| crystal | space group | case | functional | result | experimental value |
|---|---|---|---|---|---|
| Hf5Ga2C3 | C2/m | - | DFT (PBEsol) | density of states within about 0.4 eV of the Fermi level 0.276 states/eV per atom | - |
| Sr4MgZnSb4 | Cm, no. 8 | - | DFT (r2SCAN) | energy of formation -1.1 eV/atom | - |
| Zr3GeO8 | I-42m, no. 121 | Sn_Ge, site fraction 1/4 | hybrid DFT (HSE06) | calculated widest gap near the Fermi level 5.694 eV; calculated gap between filled and empty levels 5.694 eV | - |
| CoNiCu3 | Cm, no. 8 | - | DFT (PBEsol) | net moment 0.3 μB/atom | - |
| Ga2Al3N5 | Imm2, no. 44 | Sn_Al (site 2 of 2), site fraction 1/15 | PET-OMat-S (machine-learned potential) | substitution energy 3.7 eV | - |
| Na2TiGeO5 | P4/nmm | neutral H interstitial, 36-atom cell | DFT (r2SCAN) | largest shift of a host atom 0.414 Å | - |
| (11-20) CdHgO2 surface | R-3m, no. 166 | 7.0-Å-thick slab | hybrid DFT (HSE06) | electron affinity 3.9 eV | - |
| SbSeI | Pnma, no. 62 | - | rev-vdW-DF2 | calculated widest gap near the Fermi level 1.247 eV; calculated gap between filled and empty levels 1.247 eV | optical gap = 1.63 eV (optical absorption) |